Simulation summary

thortveitite-type In2Si2O7(110) with a cubic CaF2(111) overlayer | r2SCAN+rVV10 with HSE06 band edges | valence offset (film less substrate) -1.75 eV | conduction offset (film less substrate) 2.96 eV